Computed values

Formula	Case	Method	Remark	Result
NH2- and NH-covered beta-phase Si3N4(0001) (6.0 and 6.0 per nm², respectively)	Si atom (in C4H13N2Si; bonded to H and 2 N, and to N of the surface) of the adsorbed product of the step N-SiH2(NHtBu)* + NH2 → N-SiH(NH2)(NHtBu)* + H (earlier: SiH2(NHtBu)2 binds at N-H and loses NHtBu as tBuNH2), surface coverage 0.67 nm⁻²	PBEsol ΔSCF on r2SCAN+rVV10 geometries	its lab check passed, but had no case like this; the product may have lower forms	Si 2p3/2 core-level binding energy (CLBE, from the surface's pre-adsorption vacuum level, aligned to one measured peak) 105.02 eV; Si 2p3/2 relative binding energy (substrate line set to zero) 0.47 eV
am-SiO2 with a surface concentration of 4.1 Si-CH3 moieties per nm²	surface Si atom (bonded to 2 O and C, and to O of the adsorbate; 0.1 Å below the adsorbate-free surface's top heavy atom) beside intact adsorbed OH, surface coverage 0.69 nm⁻²	r2SCAN ΔSCF on r2SCAN+rVV10 geometries	its lab check passed, but had no case like this; one small patch, and a learned potential made the glass; at best metastable, as a reacted form is lower; a bond of the surface opens	Si 2p3/2 core-level binding energy (CLBE, from the surface's pre-adsorption vacuum level, aligned to one measured peak) 107.18 eV; Si 2p3/2 relative binding energy (substrate line set to zero) -0.91 eV; Si 2p3/2 core-level shift excluding final-state screening, relative to the same line of the substrate -1.02 eV; final-state contribution to the Si 2p3/2 core-level shift relative to the substrate peak 0.11 eV
bare Si(111), with adatoms and rest atoms (2×2)	surface Si atom (bonded to 3 Si, and to Cl of the adsorbate; 1.3 Å below the adsorbate-free surface's top heavy atom) beside reacted AlMe2Cl (split into CH3AlCl (on Si) and CH3 (on Si)), coverage 0.65 per nm²	r2SCAN ΔSCF on r2SCAN+rVV10 geometries	its lab check passed, but had no case like this; the real surface's full reconstruction is left out; other products may be lower	Si 2p3/2 core-level binding energy (CLBE, from the surface's pre-adsorption vacuum level, aligned to one measured peak) 105.13 eV; Si 2p3/2 relative binding energy (substrate line set to zero) 1.05 eV; Si 2p3/2 core-level shift excluding final-state screening, relative to the same line of the substrate 0.93 eV; final-state contribution to the Si 2p3/2 core-level shift relative to the substrate peak 0.12 eV